Simulation summary

With r2SCAN+rVV10, we obtain for a 6-atom iron cluster supported on monolayer PtSe$_2$ in the 1T phase (energetically best arrangement flat on the substrate) (remark: the flat form may be barely stable, or a saddle; the flat form isn't level) a closest Fe···Fe contact within the cluster of 2.35 Å, a distance to the nearest surface Se atom of 2.42 Å, an overall charge state of the cluster from Bader charge analysis of 1.96 e, a net spin magnetisation of the cluster by Hirshfeld partitioning of 19.2 Bohr magnetons and an E$_{adh}$, frozen free-cluster reference (positive = bound) of 6.35 eV. Calculations on a 2-atom Fe cluster on TiN(111), with a full layer of O in the places of the next N (lowest heaped or upright form) with r2SCAN+rVV10 (remark: an idealized termination) yield a closest Fe···Fe contact within the cluster of 2.25 Å, a distance to the nearest surface O atom of 1.99 Å, an overall charge state of the cluster from Bader charge analysis of 1.16 e, a net spin magnetisation of the cluster by Hirshfeld partitioning of 7.3 Bohr magnetons and an E$_{adh}$, frozen free-cluster reference (positive = bound) of 3.01 eV. With r2SCAN+rVV10, we obtain for 5-atom Fe nucleus on a Pt(111) substrate (energetically best arrangement flat on the substrate) (remark: includes a change of the slab's own moment) a closest Fe···Fe contact within the cluster of 2.51 Å, a distance to the nearest surface Pt atom of 2.43 Å, an overall charge state of the cluster from Bader charge analysis of 2.70 e, a net spin magnetisation of the cluster by Hirshfeld partitioning of 17.8 Bohr magnetons and an E$_{adh}$, frozen free-cluster reference (positive = bound) of 15.65 eV. With r2SCAN+rVV10, we obtain for a 3-atom Fe cluster on monolayer 1T-HfS2 (lowest flat-lying form) a closest Fe···Fe contact within the cluster of 2.38 Å, a distance to the nearest surface S atom of 2.19 Å, an overall charge state of the cluster from Bader charge analysis of 1.28 e, a net spin magnetisation of the cluster by Hirshfeld partitioning of 7.2 Bohr magnetons and an E$_{adh}$, frozen free-cluster reference (positive = bound) of 6.38 eV.